{"compound": "VCu8", "space_group": "I4/mmm", "method": "DFT-r2SCAN", "remark": "not the ground state", "net magnetization [Bohr magnetons per atom]": 0.32}
{"compound": "SnReS4", "space_group": "C2/m", "system": "on the lattice of SnReSe4", "method": "rVV10", "net magnetization [Bohr magnetons per atom]": 0.16}
{"compound": "SnMnS3", "space_group": "P2_1/m", "method": "DFT-r2SCAN", "net magnetization [Bohr magnetons per atom]": 0.61}
{"compound": "Co4Cu3Al", "space_group": "Cm", "method": "DFT-r2SCAN", "net magnetization [Bohr magnetons per atom]": 0.79}